Calculations on a single Mn adatom on monolayer h-BN under 1.5% of biaxial tension with r²SCAN+rVV10 yield a nearest-neighbour distance to B at the saddle point for the most facile hop of 3.52 angstrom, a z<sub>TS</sub> − z<sub>top</sub>(clean) for the lowest-barrier hop of 3.46 angstrom, a q<sub>Bader</sub>(TS), lowest-barrier hop of 0.05 e and a magnitude of the adatom's Hirshfeld magnetic moment (spin only) at the easiest hop's transition state of 5.02 μ_B.